{"formula": "aqueous-phase scission of the Si-O linkage by F⁻ in the Si(OSiH₃)(CH₃)₂-OSiH₃ cluster representing a low-κ organosilicate dielectric", "case": "3 more waters included explicitly, 1 mol dm⁻³ etchant, proceeds directly with no adduct", "xc": "ωB97M-V/C-PCM//B3LYP-D4", "remark": "this method missed its lab check; the change with temperature is unreliable; a lower path may exist", "log10 k (Eyring, per bond, k in s⁻¹, 80 °C, 1 M etchant)": -8.0}
{"formula": "wet-etch step in which HF in water breaks the Ge-O bond of the GeO₂ cluster model GeCl₃-OGeH₃", "case": "associative attack at 1 molar etchant, with 3 more water molecules included explicitly", "xc": "ωB97M-V/C-PCM//B3LYP-D4", "remark": "this method missed its lab check; the change with temperature is unreliable", "log10 k (Eyring, per bond, k in s⁻¹, 80 °C, 1 M etchant)": 4.1}